## amorphous In-Ga-Zn-O (In:Ga:Zn = 1:3:6), O atom (bonded to 1 In, 1 Ga and 2 Zn; 3.07 Å from the defect) at an O vacancy holding one H (charge -1; as H on metal; the missing O was bonded to 1 Ga and 2 Zn; nearest metals Ga at 1.8 Å, Zn at 1.9 Å, Zn at 2.5 Å, Ga at 2.9 Å and Zn at 3.4 Å)
r²SCAN results
remark: such values missed their lab check; a learned potential made the glass; it may ionize in a larger cell; metals trap two of the electrons, and in HSE06 such forms are almost never as stable as charge +1
¹⁷O quadrupole coupling constant (C_Q): -1.73 MHz
EFG asymmetry parameter η: 0.71

## a-Ga-Zn-O (cation ratio Ga:Zn = 1:2), O atom (bonded to 1 Ga and 3 Zn at 1.87 to 2.15 Å) (the higher in coupling of 2 such), quenched sample no. 5, free of defects
HSE06 on r2SCAN geometries results
remark: such values missed their lab check; a learned potential made the glass
¹⁷O quadrupole coupling constant (C_Q): 2.31 MHz